SrMn2O(PO4)2 (C2, #5) | r2SCAN+U (remark: the magnetic order is undecided) | magnetization M: 0.57 Bohr magnetons per atom
Ru7B3 (P63mc, #186) | r²SCAN | magnetization M: 0.00 Bohr magnetons per atom
Ba2Pd2Sn (Immm, #71) | r2SCAN+rVV10 | magnetization M: 0.00 Bohr magnetons per atom
CsSbO3 (R-3, #148) | HSE06+D3 | magnetization M: 0.00 Bohr magnetons per atom